First-principles data

Q: What does DD-PBE0 on HSE06 geometries give for Ga on the Si site adjacent to H at an interstitial site (Ga_Si–H_i) in 4H-SiC (4H polytype, charge -1, spin 1/2, on the quasi-cubic site of Si, about Cs symmetry, nucleus: Si with 4 C at 1.89 to 1.91 Å and 1 H at 2.00 Å, 2.0 Å from the atom with the most spin) (remark: this charge is never the stable one; the isotropic part lacks core polarization)?
A: The isotropic ²⁹Si hyperfine coupling a is -36.9 MHz and the axial ²⁹Si hyperfine coupling b (A∥ = a + 2b) is 0.41 MHz.

Task: estimate the HSE06 hybrid DFT result for Se at a substitutional site adjacent to Se at a substitutional site (SeSi–SeSi) in c-Si (charge +1, spin 1/2, about D3d symmetry, nucleus: Si with 4 Si at 2.35 to 2.36 Å, 4.41 Å from the atom with the most spin, mean of 6 alike) (remark: probably depends on the cell's size; sensitive to the k-mesh; the isotropic part lacks core polarization).
Answer: isotropic ²⁹Si hyperfine coupling a -8.15 MHz and axial ²⁹Si hyperfine coupling b (A∥ = a + 2b) 0.06 MHz